According to PET-OMat-S (machine-learned potential), a neutral C vacancy (site 4 of 8) in trigonal C8MoSi3Ta4 (P3m1) (48-atom cell, μi = μi(pure element)) has a ΔEf of 0.96 eV.
According to DFT (r2SCAN), a neutral Po-on-Pb antisite defect in rock-salt PbPo (Po-rich limit, 32-atom supercell) (remark: doubtful) has a ΔEf of 0.49 eV.
At the DFT (r2SCAN) level, a neutral Ge vacancy (site 4 of 8) in Sn3Ge4 (Cm) (42-atom cell, Sn-rich) shows a ΔEf of 2.07 eV.
At the DFT-PBEsol level, a neutral Fe vacancy (next to 11 Fe and 3 Ge) in trigonal Fe5Ge (P-3m1) (Fe-rich limit, 36-atom supercell) shows a ΔEf of 1.08 eV.
According to DFT (r2SCAN), a neutral Pt vacancy in Fr5PtPoO2 (P4/mmm) (36-atom cell, from the pure elements) has a ΔEf of 1.57 eV.
At the optPBE-vdW level, a neutral N interstitial in Rh3Cu5 (R-3m) (32-atom cell, Rh-rich) (remark: doubtful: it includes the strain energy of another functional's geometry) shows a ΔEf of 1.08 eV.
According to PET-OMat-S (machine-learned potential), a neutral Pt vacancy in tetragonal Cu2PtRh (P4/mmm) (32-atom cell, μi = μi(pure element)) has a ΔEf of 1.48 eV.
At the DFT (LDA) level, a neutral Mg vacancy (3-fold site) in CaMg2Al2N4 (Cm) (27-atom cell, from the pure elements) (remark: doubtful: it includes the strain energy of another functional's geometry) shows a ΔEf of 5.76 eV.
According to SOGGA, a neutral Se vacancy (next to 4 Zn) in MgZnSe2 (Cm) (under +0.8% of biaxial strain in the (10-10) plane ({211} on the underlying cubic axes), 32-atom cell, from the pure elements) has a ΔEf of 3.54 eV.
At the DFT (r2SCAN) level, a neutral Ge vacancy in trigonal AgAl3Ge2La3 (P31m) (27-atom cell, μi = μi(pure element)) shows a ΔEf of 1.88 eV.
According to hybrid DFT (HSE06), a neutral P-on-Li antisite defect in monoclinic CoLiO4P (C2/c) (42-atom cell, μi = μi(pure element)) (remark: doubtful: it includes the strain energy of another functional's geometry) has a ΔEf of 7.50 eV.
According to DFT-PBEsol, a neutral Mg vacancy in tetragonal Ag2CuMg (I-4m2) (36-atom cell, μi = μi(pure element)) has a ΔEf of 1.79 eV.